Formula; Symmetry; Case; Theory; Vacuum work function [eV]; expt.
Rh1 Ru1 Sc1 Ti1; No. 216; (110) slab; r2SCAN meta-GGA; 4.1; -
N1 Ta3; No. 167; (101̄0) slab; r2SCAN meta-GGA; 3.7; -
Au3 Cs2; No. 71; (100) slab; r2SCAN+rVV10; 2.4; -
PaRu3B; Pm-3m; (110) surface; r2SCAN meta-GGA; 3.9; -
PtSbSe; P213; (100) surface; r2SCAN+rVV10; 4.9; -
C1 Fe1 Mn2; No. 14; (103̄) slab; r2SCAN meta-GGA; 4.3; -
Ba4 O4 Sc1; No. 87; (310) slab; DFT (PBEsol); 2.3; -
Mn1 Ni2 Pt1; No. 123; (111) slab; r2SCAN meta-GGA; 4.7; -
Cu1 Te2; No. 205; (100) slab; DFT-LDA; 4.9; -
N10 Ta3 V5; No. 63; (512) slab; r2SCAN meta-GGA; 4.4; -
Os4 Sn1 Ta2 Zn1; No. 123; (001) slab; r2SCAN meta-GGA; 4.0; -
RhGa8; I4/mcm; (211) surface; r2SCAN meta-GGA; 4.4; -
BaInNb2O6; Fm-3m; (211) surface; r2SCAN meta-GGA; 3.4; -
Hg1 Pd2; No. 164; (101̄0) slab; r2SCAN+rVV10; 4.7; -
Mo1 W5; No. 65; (151) slab; r2SCAN+rVV10; 4.6; -
Sc4ZrAu5; C2/m; (40-1) surface; r2SCAN meta-GGA; 3.5; -
Si2 Zr1; No. 137; (116) slab; r2SCAN meta-GGA; 4.3; Si2 Zr1 (Cmcm): work function = 3.95 eV
As3 Sc4 Te1; No. 194; (101̄2) slab; r2SCAN meta-GGA; 3.9; -
Cd1 In1; No. 123; (112) slab; r2SCAN+rVV10; 4.0; -
Nb3Mo2B12; R-3m; (0001) surface; r2SCAN meta-GGA; 4.1; -
LaMg2Bi2; P-3m1; (01-13) surface; r2SCAN+rVV10; 3.5; -
CaC6; R-3m; (0001) surface; r2SCAN meta-GGA; 3.1; -
Au1 Dy2 Ir1; No. 225; (111) slab; r2SCAN meta-GGA; 3.2; -
Pt1 Se6 V2; No. 12; (401̄) slab; r2SCAN+rVV10; 5.4; -
Y2Re3Ru; P63/mmc; (0001) surface; r2SCAN meta-GGA; 2.6; -
Co3 Ni1; No. 194; (202̄1) slab; r2SCAN meta-GGA; 4.8; -
ZrCr2; I41/amd; (110) surface; r2SCAN meta-GGA; 3.9; -
N4 Y1 Zr5; No. 12; (112̄) slab; r2SCAN meta-GGA; 3.0; -
WSiC2; P63mc; (10-10) surface; r2SCAN meta-GGA; 4.1; -
As6 Cr1 Si12; No. 148; (21̄1̄9) slab; r2SCAN meta-GGA; 5.0; -
Be1 Pt5 Si2; No. 129; (115) slab; r2SCAN meta-GGA; 5.3; -
Ac1 In3; No. 194; (101̄2) slab; r2SCAN+rVV10; 3.5; -